According to optB88-vdW, a (100) slab of Na6PbO5 (sodium lead oxide) (I4mm, No. 107) (7.8 Å thick film) has an IP of 3.92 eV. At the DFT-LDA level, a (010) film of InGaN2 (about 12 Å thick (on the ordered crystal's own axes), with Sc for the outermost In) shows an electron affinity (EA) of 2.78 eV. At the r2SCAN meta-GGA level, NbHfCN(11-20) (R3m, No. 160) (4.8 Å thick film) shows a WF of 3.61 eV. At the DFT (PBEsol) level, Si2GeN4(010) (P21/m, No. 11) (4.4 Å thick film) (remark: doubtful: it includes the strain energy of another functional's geometry) shows an E_surf of 2.72 J/m2. According to DFT (PBE), a (010) slab of TaTiSi2 (tantalum titanium silicide) (Pmc21, No. 26) (14.9 Å thick film) has a WF of 4.17 eV. According to HSE06@PBE, a (100) slab of KAuS (potassium gold sulfide) (Cmcm, No. 63) (6.3 Å thick film) has an IP of 5.26 eV. At the r2SCAN meta-GGA level, a (110) slab of FeCoPd2 intermetallic (Pmmm, No. 47) (8.8 Å thick film) shows a net magnetization of 1.49 Bohr magnetons per atom. According to HSE03, a neutral Ga vacancy (site 3 of 6) in Ga6P5As (Cm) (36-atom cell) (remark: doubtful: the step to a band edge, which was taken from another method's bands, may not hold here) has a calculated largest gap near E_F of 0.365 eV and a calculated gap between the highest occupied and lowest unoccupied levels of 0.000 eV. At the r2SCAN meta-GGA level, the point defect V_Si^{0} (site 9 of 9) in GeSi9C2 (P1, No. 1) (24 atoms per supercell) (remark: doubtful: the result may have an error that comes from the set-up or the analysis) shows a mean radial displacement of the defect's first coordination shell (positive outward) of 0.340 Å. According to r2SCAN+D3(BJ), an isolated sheet of MgCl2 (magnesium chloride) (Pmma, No. 51) (1-layer) has an electron affinity (EA) of 2.42 eV. At the DFT (PBEsol) level, vacancy-ordered double perovskite SnRb2Cl6 (Fm-3m, No. 225) shows a highest Γ-point phonon frequency of the simulation cell of 299.2 cm^-1. At the Stillinger-Weber (force field) level, a (11-20) slab of CdZnSe2 (cadmium zinc selenide) (P3m1, No. 156) (6.2 Å thick film) shows an E_surf of 0.83 J/m2. At the DFT (PBE) level, Hf3ZrO8 (hafnium zirconium oxide) (P1, No. 1) shows an electron effective mass of 1.94 m_0. At the DFT (PBEsol) level, a (001) slab of ZnSnO3 (zinc tin oxide) (C2/m, No. 12) (17.7 Å thick film) shows an IP of 7.73 eV. In experiments on the (110) surface of GaP (F-43m), the surface energy is 1.9 J/m² (zinc-blende, (110) face). According to PBE+D3(BJ), the (110) surface of zinc-blende GaP (F-43m) (17.3 Å film) has an E_surf of 1.02 J/m2. At the DFT (PBEsol) level, hexagonal La2O3(001) (P-3m1, No. 164) (12.1 Å thick film) shows an IP of 5.56 eV.